Calculated properties

Mo₂AlSiGe₂ in Amm2, no. 38 by optB88-vdW (remark: doubtful: it includes the strain energy of another functional's geometry) -> alloy formation enthalpy from the I4mm parent compounds MoAlGe and MoSiGe -17.44 meV per atom